{"compound": "SrPdSn6", "space_group": "Amm2", "method": "r²SCAN", "EFG tensor eigenvalue V_zz for Sr [×10²¹ V/m²]": -1.13, "Sr-site field-gradient asymmetry parameter": 0.25, "magnitude of the Sr quadrupole coupling constant [MHz]": 8.35, "highest-frequency Sr NQR line [MHz]": 1.39, "EFG tensor eigenvalue V_zz for Pd [×10²¹ V/m²]": -1.72, "Pd-site field-gradient asymmetry parameter": 0.77}
{"compound": "Hf4Pd15Al", "space_group": "P4/mmm", "method": "r²SCAN", "EFG tensor eigenvalue V_zz for Al [×10²¹ V/m²]": -0.01}
{"compound": "TmCoC2", "space_group": "Amm2", "method": "r²SCAN", "EFG tensor eigenvalue V_zz for Co [×10²¹ V/m²]": 8.30, "Co-site field-gradient asymmetry parameter": 0.21, "magnitude of the Co quadrupole coupling constant [MHz]": 84.3, "highest-frequency Co NQR line [MHz]": 18.0, "EFG tensor eigenvalue V_zz for C [×10²¹ V/m²]": -2.63, "C-site field-gradient asymmetry parameter": 0.93}
{"compound": "Sr4CaAu5", "space_group": "P4/mmm", "method": "r²SCAN", "EFG tensor eigenvalue V_zz for Ca [×10²¹ V/m²]": 1.84, "Ca-site field-gradient asymmetry parameter": 0.00, "magnitude of the Ca quadrupole coupling constant [MHz]": 1.82, "highest-frequency Ca NQR line [MHz]": 0.390}
{"compound": "CoRh3", "space_group": "Pm-3m", "method": "r²SCAN", "EFG tensor eigenvalue V_zz for Co [×10²¹ V/m²]": 0.00, "EFG tensor eigenvalue V_zz for Rh [×10²¹ V/m²]": 0.91, "Rh-site field-gradient asymmetry parameter": 0.00}
{"compound": "ZnSb2H4F16", "space_group": "P-1", "method": "r2SCAN+rVV10", "EFG tensor eigenvalue V_zz for Zn [×10²¹ V/m²]": -2.58, "Zn-site field-gradient asymmetry parameter": 0.24, "magnitude of the Zn quadrupole coupling constant [MHz]": 7.60, "highest-frequency Zn NQR line [MHz]": 2.25, "EFG tensor eigenvalue V_zz for Sb [×10²¹ V/m²]": -11.4, "Sb-site field-gradient asymmetry parameter": 0.56}
{"compound": "Zn4MnSe5", "space_group": "Cm", "method": "r²SCAN", "EFG tensor eigenvalue V_zz for Mn [×10²¹ V/m²]": -0.76, "Mn-site field-gradient asymmetry parameter": 0.08, "magnitude of the Mn quadrupole coupling constant [MHz]": 6.07, "highest-frequency Mn NQR line [MHz]": 1.82}
{"compound": "KSr3(CO3)4", "space_group": "R32", "method": "r²SCAN", "EFG tensor eigenvalue V_zz for K [×10²¹ V/m²]": -1.50, "K-site field-gradient asymmetry parameter": 0.00, "magnitude of the K quadrupole coupling constant [MHz]": 2.19, "highest-frequency K NQR line [MHz]": 1.10, "EFG tensor eigenvalue V_zz for Sr [×10²¹ V/m²]": -2.82, "Sr-site field-gradient asymmetry parameter": 0.15}
{"compound": "D019 MoCo3", "space_group": "P63/mmc", "method": "r²SCAN", "EFG tensor eigenvalue V_zz for Mo [×10²¹ V/m²]": 3.48, "Mo-site field-gradient asymmetry parameter": 0.94, "magnitude of the Mo quadrupole coupling constant [MHz]": 1.85, "highest-frequency Mo NQR line [MHz]": 0.494, "EFG tensor eigenvalue V_zz for Co [×10²¹ V/m²]": 3.38, "Co-site field-gradient asymmetry parameter": 0.55}
{"compound": "Y6As5P", "space_group": "C2/m", "method": "r²SCAN", "EFG tensor eigenvalue V_zz for P [×10²¹ V/m²]": 0.01}
{"compound": "Ti5NbMn6", "space_group": "Immm", "method": "r²SCAN", "EFG tensor eigenvalue V_zz for Nb [×10²¹ V/m²]": 0.55, "Nb-site field-gradient asymmetry parameter": 0.19, "magnitude of the Nb quadrupole coupling constant [MHz]": 4.26, "highest-frequency Nb NQR line [MHz]": 0.707}
{"compound": "K4Sr2SiP4", "space_group": "Cc", "method": "r2SCAN+rVV10", "EFG tensor eigenvalue V_zz for Si [×10²¹ V/m²]": -0.84, "Si-site field-gradient asymmetry parameter": 0.53}
{"compound": "C20H26MnN4O12S2", "space_group": "P-1", "method": "r2SCAN+rVV10", "EFG tensor eigenvalue V_zz for Mn [×10²¹ V/m²]": 1.88, "Mn-site field-gradient asymmetry parameter": 0.38, "magnitude of the Mn quadrupole coupling constant [MHz]": 15.0, "highest-frequency Mn NQR line [MHz]": 4.38, "EFG tensor eigenvalue V_zz for S [×10²¹ V/m²]": 0.84, "S-site field-gradient asymmetry parameter": 0.30}
{"compound": "LaYMg4", "space_group": "F-43m", "method": "r²SCAN", "EFG tensor eigenvalue V_zz for La [×10²¹ V/m²]": 0.00, "EFG tensor eigenvalue V_zz for Y [×10²¹ V/m²]": 0.00, "EFG tensor eigenvalue V_zz for Mg [×10²¹ V/m²]": 0.63, "Mg-site field-gradient asymmetry parameter": 0.00, "magnitude of the Mg quadrupole coupling constant [MHz]": 3.03, "highest-frequency Mg NQR line [MHz]": 0.908}
{"compound": "V3Mn2Ga2", "space_group": "R-3m", "method": "r²SCAN", "EFG tensor eigenvalue V_zz for Mn [×10²¹ V/m²]": -2.02, "Mn-site field-gradient asymmetry parameter": 0.00, "magnitude of the Mn quadrupole coupling constant [MHz]": 16.1, "highest-frequency Mn NQR line [MHz]": 4.84, "EFG tensor eigenvalue V_zz for Ga [×10²¹ V/m²]": 3.73, "Ga-site field-gradient asymmetry parameter": 0.00}
{"compound": "TiVO4", "space_group": "Cmmm", "method": "r2SCAN+U", "EFG tensor eigenvalue V_zz for Ti [×10²¹ V/m²]": 2.57, "Ti-site field-gradient asymmetry parameter": 0.77, "magnitude of the Ti quadrupole coupling constant [MHz]": 15.4, "highest-frequency Ti NQR line [MHz]": 3.08, "EFG tensor eigenvalue V_zz for V [×10²¹ V/m²]": 9.21, "V-site field-gradient asymmetry parameter": 0.21}